| crystal | space group | system | functional | remark | result |
|---|---|---|---|---|---|
| Si on Ga's site with added H near the interface of Al2SiO5 on GaN(0001) | - | 3.5 Å from the Al2SiO5/Ga-face GaN(0001) interface (interface 1), on the GaN side | DFT-HSE06 | one site in one model; a metastable level; the passivant doesn't stay bonded at the defect; this method missed its lab check | defect transition level (+1/0) above EV of GaN 1.31 eV |
| amorphous In-Ga oxide (In:Ga = 2:1) | - | O atom (bonded to 3 In and 1 Ga; 2.81 Å from the defect) at interstitial H (charge -1; as a hydroxyl; nearest metals Ga at 2.4 Å, In at 2.7 Å, In at 2.8 Å, Ga at 2.8 Å and In at 3.0 Å) | HSE06 on r²SCAN geometries | such values missed their lab check; a learned potential made the glass; it may ionize in a larger cell; metals trap two of the electrons, and in HSE06 such forms are almost never as stable as charge +1 | C_Q(¹⁷O) 2.29 MHz |
| Zn2SnO4 (P4122) with In on 12.5% of the Zn sites (3.1×10²¹ cm⁻³) | - | periodic array of neutral dopants, site beside 4 O, at the undoped r2SCAN lattice, site symmetry 2, no spin-orbit coupling | TASK on r²SCAN geometries | not checked against measurements; another form is close in energy, and other methods may prefer it | VBM energy of the doped crystal relative to the pristine VBM, after alignment at the host cores -0.104 eV; Bloch character retained by the valence band edge 98 %; In contribution to the valence band maximum 0.4 %; ΔE_CBM (doped minus undoped, host cores aligned) -0.487 eV; Bloch character retained by the conduction band edge 97 %; indium character of the conduction band edge 13 % |
| Si(111)(2×2) + 15.6 Cl/nm², adsorbed on the bare adatom–rest-atom surface | - | simulation cell with a 1.53 nm² cross-section parallel to the surface | r²SCAN+rVV10 | a rebuilt layer, which a real surface needn't reach; from a provisional projection | back-bond strength as mean ICOHP before modification, Si–Si bonds that stay intact at surface Si bonding to 1 added Cl -5.07 eV; final-state average ICOHP of the unbroken back bonds to Si of surface Si atoms having 1 added Cl neighbours -5.43 eV |
| Ag/1T-HfSe2 monolayer (single adatom) | - | - | r²SCAN+rVV10 | may depend on the cell and k-mesh | nearest-neighbor Se distance at the lowest-energy site 2.64 Å; adatom z coordinate at its ground-state site, with the clean surface's topmost atom at z = 0 1.41 Å; Bader charge at the most stable site 0.43 e; adatom local spin magnetic moment, magnitude, by Hirshfeld analysis at the energetically most favourable site 0.00 μB |
| monoclinic hafnium(IV) oxide | - | Cu interstitial, q = +1, defect density 1×10²⁰ cm⁻³, without phonon-carrier scattering, orientational average | HSE06 (partly with r²SCAN force constants) + T-matrix and Boltzmann transport | the same calculation in r2SCAN missed its lab check on dopants that give free carriers; the defect's scattering is probably a little low; the host's anharmonic force constants fit less well than usual; rough, as an atom is too loosely held to be harmonic | phonon thermal conductivity degradation (T = 300 K) 14 %; thermal resistivity increment ΔW (300 K) 13 m K/kW |
| aqueous silicon oxynitride etch step in which water breaks the Si-N bond of the model cluster Si(OSiH3)3-NHSiH3 with the help of NH3 | - | with 3 extra explicit water molecules and 1 M etchant, via an associative route | ωB97M-V/SMD//B3LYP-D4 | this method missed its lab check; ωB97M-V's Si-N barriers are far below those from measured etch rates | activation free energy at 25 °C (largest rise from the reactants or any earlier minimum) 61.1 kJ/mol; log₁₀(k_TST/s⁻¹) per bond (25 °C, [etchant] = 1 M) 2.1; per-bond log_10(k_TST/L mol⁻¹ s⁻¹) at 25 °C in the dilute limit 2.1 |
| hexagonal niobium disilicide (NbSi2) | P6222, no. 180 | V_Si–H complex | r²SCAN+rVV10 on rescaled r²SCAN geometries | not checked against measurements | log10 of the vacancy-to-host-atom ratio at which half of the hydrogen is trapped at 100 °C -12.7; log10 of the vacancy-to-host-atom ratio at which half of the hydrogen is trapped at 400 °C -7.3; log10 of the vacancy-to-host-atom ratio at which half of the hydrogen is trapped at 800 °C -4.8 |
| p(2×2) asymmetric-dimer reconstruction of clean Ge(100) | - | C atom (bonded to 2 H and 2 C) of intact adsorbed EtCOOH, adsorbate coverage of 0.78 per nm² | PBEsol ΔSCF on r²SCAN+rVV10 geometries | less sure, as electrons probably drifted into a level that the hole pulls down | C 1s binding energy (referenced to the vacuum level of the adsorbate-free surface, calibrated to one measured line) 290.84 eV |
| B3 aluminium arsenide | - | substitutional Ni on the Al site, neutral defect with 3 unpaired electrons, concentration 1 × 10²⁰ cm⁻³ | HSE06 (partly with r²SCAN force constants) + T-matrix and Boltzmann transport | the same calculation in r2SCAN missed its lab check; leaves out scattering by the defect's spin or reorientation | average phonon-defect scattering rate at 0.5 THz due to the mass difference only 0.0029 ns⁻¹; average phonon-defect scattering rate at 1 THz due to the mass difference only 0.055 ns⁻¹; average phonon-defect scattering rate at 1.5 THz due to the mass difference only 0.39 ns⁻¹; average phonon-defect scattering rate at 2 THz due to the mass difference only 2.3 ns⁻¹; average phonon-defect scattering rate at 3 THz due to the mass difference only 15 ns⁻¹; average phonon-defect scattering rate at 4 THz due to the mass difference only 8.9 ns⁻¹ |
| amorphous Ga2O3 | - | O atom (of a hydroxyl; neighbours Ga at 1.85 Å (which has 4 O), Ga at 1.93 Å (5 O); H at 1.021 Å; 1.02 Å from the defect) at interstitial H (charge +1; as a hydroxyl; nearest metals Ga at 2.3 Å, Ga at 2.3 Å, Ga at 2.5 Å, Ga at 2.5 Å and Ga at 3.1 Å), 1 eV broadening, energy scale calibrated to ZnO's measured peak | LAK with a full core hole on r²SCAN geometries | not checked against measurements; a learned potential made the glass | O K-edge absorption cross section at the 1st of 4 peaks 0.73 Mb; O K-edge XAS peak cross-section (peak 2 of 4) 0.99 Mb; photoabsorption cross-section σ at the 3rd of 4 O K-edge peaks 1.24 Mb; O K-edge XAS intensity at the top of peak 4 of 4 (as a cross section) 0.47 Mb |
| Sc,W-codoped polar orthorhombic HfO2 (Pca2₁) with 12.5% Sc and 6.25% W on the cation sites | - | stress-free, Hf26Sc4W2O64 SQS supercell, one configuration | r²SCAN+rVV10 | - | effective coordination number around Sc 6.5; mean Sc bond length 2.150 Å; effective coordination number around Hf 6.7; mean Hf bond length 2.125 Å; effective coordination number around W 5.9; mean W bond length 1.946 Å |